First-principles data

r2SCAN+rVV10 predicts that a free-standing (001) film of 4 cation layers cut from polar orthorhombic (Pca21) HfO2 (polar axis c, with 2 H2O taken up on each face per 26 Å² cell) (remark: not checked against measurements; it may have no barrier to the lower form; only metastable) has a ratio of mid-film to bulk polar displacement along the bulk polar direction of 20 %, a modulus of the in-plane polar displacement uIP (cations relative to anions, slab centre) of 0.075 Å and a cation off-centring towards the positive face, measured relative to the anions at the film centre of 0.059 Å.